An O atom (bonded to 1 In, 1 Ga and 2 Zn; 3.44 Å from the defect) at an O vacancy (charge +2; the missing O was bonded to 2 In, 1 Ga and 1 Zn; nearest metals Zn at 2.5 Å, In at 2.5 Å, Ga at 2.7 Å, In at 2.8 Å and Zn at 3.1 Å) in amorphous InGaZnO4 was studied in r2SCAN (remark: such values missed their lab check; a learned potential made the glass; the sign means little, as η is near 1), where its NQCC C_Q for ¹⁷O equals -3.13 MHz and its electric-field-gradient (EFG) asymmetry η equals 0.98.